Q: What does optB88-vdW//r²SCAN+rVV10 give for the reaction [C4H10O2Si]H* + Hf(NMe2)4 → [C4H10O2Si]Hf(NMe2)3* + HNMe2 (Hf(NMe2)4 = tetrakis(dimethylamido)hafnium) at a full inhibitor layer of butyltrihydroxysilane (bound by Si(nBu)(OH)3 + H* → SiC4H11O2* + H2O; 2.8 per nm²), less one molecule per cell, on amorphous SiO2 with 4.1 OH per nm² (1.45 nm² cell) (remark: not checked against measurements; from a constrained structure, not a true saddle; one patch of a glass that a learned potential made; the slab has a lower form)?
A: The TS energy relative to separated reactants is -1.40 eV and the activation barrier relative to the adsorbed state is -0.14 eV.